{"compound": "LaZnPS(11-20) slab", "space_group": "R-3m, No. 166", "system": "6.5 Å slab", "method": "r2SCAN meta-GGA", "E_vac − E_CBM [eV]": 2.79}
{"compound": "MgTl2SiTe4(100) slab", "space_group": "I-42m, No. 121", "system": "4.2 Å slab", "method": "DFT-LDA", "E_vac − E_CBM [eV]": 4.59}
{"compound": "KTlCl4(001) slab", "space_group": "I4_1/a, No. 88", "system": "11.3 Å slab", "method": "DFT (PBEsol)", "E_vac − E_CBM [eV]": 5.10}
{"compound": "LaBr3", "system": "(0001) film, about 11 Å thick", "method": "HSE06 hybrid DFT", "E_vac − E_CBM [eV]": 2.63}
{"compound": "Ca5ZnO6(010) slab", "space_group": "C2/m, No. 12", "system": "14.9 Å slab", "method": "HISS", "E_vac − E_CBM [eV]": 0.97}
{"compound": "CaCdI4", "space_group": "C2/m", "system": "sheet, 1 layer", "method": "r²SCAN+D3(BJ)+SOC", "E_vac − E_CBM [eV]": 3.93}
{"compound": "chromium(III) oxide chloride (CrOCl)", "space_group": "Pmmn, No. 59", "system": "nanosheet, 1L", "method": "rev-vdW-DF2", "E_vac − E_CBM [eV]": 5.15}
{"compound": "CaAs2(010) slab", "space_group": "P2_1/m, No. 11", "system": "5.7 Å slab", "method": "HSE06 hybrid DFT", "E_vac − E_CBM [eV]": 3.71}
{"compound": "Ga5PAs2Sb2(010) slab", "space_group": "Cm, No. 8", "system": "8.2 Å slab", "method": "r2SCAN meta-GGA", "E_vac − E_CBM [eV]": 3.91}
{"compound": "In2AsBi(110) slab", "space_group": "I-42d, No. 122", "system": "9.2 Å slab", "method": "PBEsol+D3", "E_vac − E_CBM [eV]": 4.01}
{"compound": "barium titanium oxide (BaTiO3)", "space_group": "C2/m, No. 12", "system": "(001) face, 6.0 Å slab", "method": "GAM", "E_vac − E_CBM [eV]": 1.95, "experimental value": "BaTiO3 (phase not stated): electron affinity = 3.82 eV (conduction band minimum relative to vacuum)"}
{"compound": "Ga4AlAs5(100) slab", "space_group": "Imm2, No. 44", "system": "4.0 Å slab", "method": "HSE06@PBE", "E_vac − E_CBM [eV]": 3.38}
{"compound": "CdI2-type hafnium(IV) sulfide", "system": "nanosheet, 3 ML", "method": "MS2", "E_vac − E_CBM [eV]": 5.18}
{"compound": "CaTiN2(100) slab", "space_group": "Pmmn, No. 59", "system": "5.4 Å slab", "method": "HISS", "E_vac − E_CBM [eV]": 1.53}
{"compound": "Ga4AlP3Sb2(010) slab", "space_group": "Cm, No. 8", "system": "4.0 Å slab", "method": "optPBE-vdW", "E_vac − E_CBM [eV]": 3.79}
{"compound": "CsTl2NbTe4(100) slab", "space_group": "I-42m, No. 121", "system": "20.5 Å slab", "method": "optB88-vdW", "E_vac − E_CBM [eV]": 3.99}